Formula & Case & Method & Remark & Bond dissociation energy at 0 K [eV] \\
\hline
the gas-phase dissociation TiEtCl2 → TiEtCl + Cl & - & r2SCAN-D4//ωB97X-D3(BJ) & not checked against measurements & 4.94 \\
CoH(CO)(g) dissociating to CoH(g) and CO(g) & - & r2SCAN-D4//ωB97X-D3(BJ) & not checked against measurements & 1.95 \\
Ga(OH)₃(g) dissociating to Ga(OH)₂(g) and OH(g) & - & ωB97M-V//ωB97X-D3(BJ) & not checked against measurements & 4.29 \\
the gas-phase dissociation ReF → Re + F & - & B2GP-PLYP-D3(BJ)//ωB97X-D3(BJ) & not checked against measurements; includes a large, rough spin-orbit shift; a ground state's spin is unsure & 4.42 \\
the gas-phase dissociation FeI2(CO) → FeI2 + CO & - & ωB97M-V//ωB97X-D3(BJ) & not checked against measurements & 0.52 \\
the gas-phase dissociation MoCl(PMe3) → MoCl + PMe3 & - & B2GP-PLYP-D3(BJ)//ωB97X-D3(BJ) & not checked against measurements & 1.79 \\
gas-phase dissociation GaMe3(C2H4) → GaMe3 + C2H4 & - & ωB97M-V//ωB97X-D3(BJ) & not checked against measurements & 0.22 \\
gas-phase dissociation As(OMe)3 → As(OMe)2 + OCH3 & - & CCSD(T)//ωB97X-D3(BJ) & not checked against measurements & 3.43 \\
the gas-phase dissociation BH2(NMe3) → BH(NMe3) + H & - & PBE0-D3(BJ)//ωB97X-D3(BJ) & not checked against measurements; a ground state's spin is unsure & 4.27 \\
gas-phase dissociation HfCp2Cl → HfCp2 + Cl & - & r2SCAN-D4//ωB97X-D3(BJ) & not checked against measurements; a ground state's spin is unsure & 5.42 \\
the gas-phase dissociation 1-C6H12 → nPr + allyl & parent molecule: 1-hexene, allyl: allyl radical & PBE0-D3(BJ)//ωB97X-D3(BJ) & not checked against measurements & 2.96 \\
SbBr + Cl channel of gas-phase SbClBr dissociation & - & CCSD(T)//ωB97X-D3(BJ) & not checked against measurements & 3.11 \\
the gas-phase dissociation PtMe(cod) → PtMe + cod & cod: 1,5-cyclooctadiene & PBE0-D3(BJ)//ωB97X-D3(BJ) & not checked against measurements & 2.26 \\
gas-phase dissociation Sn(OH)(OiPr) → Sn(OH) + OiPr & - & B2GP-PLYP-D3(BJ)//ωB97X-D3(BJ) & not checked against measurements & 3.68 \\
gas-phase dissociation SiF3(SMe) → SiF3 + SMe & - & CCSD(T)//ωB97X-D3(BJ) & not checked against measurements & 4.03 \\
gas-phase dissociation ZrCl3(acac) → ZrCl3 + acac & acac: acetylacetonato & PBE0-D3(BJ)//ωB97X-D3(BJ) & not checked against measurements & 5.07 \\